First-principles data

Crystal; Case; Theory; Mean separation of the defect's nitrogen atom from 3 neighbouring nitrogen atoms [angstrom]
α-gallium mononitride; N_Ga defect, q = +1, C3v; HSE06 at r²SCAN's lattice; 1.444